When the gas-phase ion-pair formation e⁻ + GaMe2(NH3) → GaMe2⁻ + NH3⁺ + e⁻ is calculated with CCSD(T)//ωB97X-D3(BJ) (remark: not checked against measurements), the thermochemical threshold energy at 0 K is 9.67 eV.
We ran HSE06 on r²SCAN geometries on a Zn atom (neighbours O at 1.93, 1.96, 2.00 and 2.01 Å; nearest metal Zn at 2.79 Å; 2.26 Å from the defect) at an O vacancy (charge +2; the missing O was bonded to 1 In and 3 Zn; nearest metals Zn at 2.3 Å, Zn at 2.3 Å, Zn at 2.5 Å, In at 2.5 Å and Zn at 3.0 Å) in amorphous In-Zn oxide (In:Zn = 1:1) (remark: such values missed their lab check; a learned potential made the glass) and found that its quadrupole coupling C_Q of ⁶⁷Zn is 34.8 MHz and its field-gradient asymmetry η is 0.23.
We ran PBEsol ΔSCF on r²SCAN+rVV10 geometries on an F atom (in C2F4; bonded to C; one of 4 alike) of reacted C2F4 (turned into C2HF4O (with OH from the slab, on Si)) on α-cristobalite SiO2(101) with 4.9 single silanols per nm² (coverage 0.61 per nm²) (remark: not checked against measurements; other products may be lower) and found that its core-level F 1s binding-energy shift (relative to F bonded to C in gaseous C2F4) is -2.22 eV.
We ran scalar-relativistic r²SCAN on a two-atom system of uncharged H and Xe in free space (spin treatment: unrestricted, state: lowest found) and found that its expectation value of S² (0.25 Å apart) is 0.75, its expectation value of S² (0.3 Å apart) is 0.75, its expectation value of S² (0.35 Å apart) is 0.75, its expectation value of S² (0.4 Å apart) is 0.75, its expectation value of S² (0.45 Å apart) is 0.75 and its expectation value of S² (0.5 Å apart) is 0.75.
When a single Al adatom supported on a MoS₂ monolayer sheet is calculated with r²SCAN+rVV10 (remark: may depend on the cell and k-mesh), the distance to the nearest S atom (at its lowest site) is 2.56 Å, the height above the clean surface's outermost atom (at its lowest site) is 1.77 Å, the Bader charge (at its lowest site) is 1.02 e and the magnitude of its Hirshfeld spin moment (at its lowest site) is 0.00 μB.
When the reaction O-H* + HfCl4 → O-HfCl3* + HCl at a full inhibitor layer of ethanol (bound by EtOH + OH* → C2H5O* + H2O; 4.1 per nm²), less one molecule per cell, on amorphous TiO₂ film surface with an areal OH density of 4.1/nm² (A = 1.46 nm² per cell) is calculated with HSE06-D3(BJ)//r²SCAN+rVV10 (remark: not checked against measurements; from a constrained structure, not a true saddle; one patch of a glass that a learned potential made; the products lie above the transition state), the transition-state energy (relative to the separated reactants) is -1.34 eV and the shift of the transition-state energy by the inhibitor (inhibited less uninhibited surface, each at its best site) is 0.33 eV.
We ran HSE06 on substitutional Na on the Ca site in CaF₂ [#225] (ground-state structure at each charge state q) (remark: not checked against measurements) and found that its relaxation volume (charge 0) is 4.0 Å³.
When gaseous GaBr2I (name: dibromoiodogallium) is calculated with CCSD(T)//ωB97X-D3(BJ) (remark: not checked against measurements), the adiabatic ionization energy is 9.86 eV and the adiabatic electron affinity is 2.02 eV.
When one Al atom on unsupported monolayer h-BN with a hole formed by removing one N and its three neighbours, its 6 rim atoms replaced with O is calculated with RPBE on r²SCAN+rVV10 geometries (remark: not checked against measurements), the barrier to pass through the sheet from where it lands is 0.84 eV.
When the reaction H2O(g) → OH* + H* (dissociative adsorption; OH goes to the Si atom and H to the Ge atom) at neighbouring atoms of two dimers in one row (bare Si and bare Ge) on clean Si(001)-(2×1) (A = 2.36 nm² per surface cell) is calculated with transition-state theory on rev-vdW-DF2//r²SCAN+rVV10 (remark: r2SCAN+rVV10 missed its lab check on barriers; the path was followed in a higher electronic state), the log10 of the rate of crossing the barrier in s⁻¹ (from the gas at 1 Torr, per free site, 400 °C) is 4.4, the log10 of the rate of crossing the barrier in s⁻¹ (from the gas at 1 Torr, per free site, 600 °C) is 3.9, the log10 of the rate of crossing the barrier in s⁻¹ (from the gas at 1 Torr, per free site, 800 °C) is 3.6 and the log10 of the rate of crossing the barrier in s⁻¹ (from the gas at 1 Torr, per free site, 1000 °C) is 3.4.
We ran ωB97X-D3(BJ) on gaseous LaH2(OH)⁻ (doublet, anion of: dihydrido(hydroxo)lanthanum) and found that its zero-point energy is 0.519 eV, its lowest harmonic wavenumber is 231 cm-1 and its highest harmonic wavenumber is 3995 cm-1.
We ran scalar-relativistic MP2 on a two-atom system of uncharged Mg and P in free space (lowest potential curve found, separated-atom asymptote set to zero) (remark: not checked against measurements; less sure, as one determinant describes the pair poorly) and found that its interaction energy (2 Å apart) is 0.855 eV and its interaction energy (2.2 Å apart) is -0.106 eV.